Calculated properties

r2SCAN gives Co2RhS4 in #74 a computed band gap of 0.40 eV.
r2SCAN gives the 121Sb Mössbauer effect in InPt5Sb in #123 an isomer shift against InSb (Sb) of 3.06 mm/s, a quadrupole coupling (Sb) of 0.57 mm/s, a field gradient Vzz (Sb) of -1.31 ×10²¹ V/m² and a field gradient's asymmetry (Sb) of 0.00.
r2SCAN predicts that MnTa5 in #65 has a mean Bader basin volume (Ta) of 17.6 Å³ and a mean Bader basin volume (Mn) of 14.9 Å³.
r2SCAN predicts that FO12P3Pb5 in #176 has an electron mass (in the ab plane) of 1.7 m_e and an electron mass (along c) of 1.3 m_e.
r2SCAN+rVV10 shifted to the HSE06 gap predicts that As2BaSrZn in #36 has a refractive index at 589 nm (along a) of 3.70, a refractive index at 589 nm (along b) of 3.57 and a refractive index at 589 nm (along c) of 3.55.
r2SCAN+U predicts that CrO7SbY2 in #74 has a nearest neighbours (Sb–O) of 1.97 Å, a nearest neighbours (Cr–O) of 2.01 Å and a nearest neighbours (Y–O) of 2.18 Å.
r2SCAN+rVV10 predicts that Ag2Br7K3 in #139 has a states at the Fermi level per eV per atom of its element (Ag 4d) of 0.29 and a states at the Fermi level per eV per atom of its element (Br 4p) of 0.21.
r2SCAN gives LiNa3S6U2 in #12 a net moment of 0.33 μB/atom.
r2SCAN+rVV10 predicts that RbCu2IBr2 in P21/m has a nearest neighbours (Cu–Br) of 2.48 Å, a nearest neighbours (Cu–I) of 2.64 Å and a nearest neighbours (Rb–Br) of 3.41 Å.
r2SCAN predicts that Ti2MnPdSb2 in R3m has a log moment slope with log volume of 2.76 and a hydrostatic bulk modulus of 99.9 GPa.
r2SCAN predicts that AgCa2Si3Zn4 in #115 has a shear modulus of 41.9 GPa, a Young's modulus of 106 GPa, a Poisson ratio of 0.27, a density of 4.87 g/cm³, a hydrostatic bulk modulus of 76.1 GPa and a universal anisotropy index of 0.12.
r2SCAN gives CaCl6Li2Pb in #146 a volume of 24.1 Å³/atom.
r2SCAN+rVV10 gives C26H18I2N2Pd in #2 a hole mass (at 7° from b) of 4.0 m_e, a hole mass (at 20° from the normal to the bc plane) of 18 m_e and a hole mass (at 11° from [10−1]) of 42 m_e.
r2SCAN gives La7Pd17P12 in C2/m a nearest neighbours (Pd–P) of 2.34 Å and a nearest neighbours (La–P) of 3.03 Å.
r2SCAN+U gives K2Cr(CO3)(PO4) in P21/m a distance to the next valence band of its spin of 0.12 eV.
r2SCAN predicts that VRuB in P-62m has a quadrupole coupling size (Ru) of 85.5 MHz and a highest NQR line (Ru) of 25.6 MHz.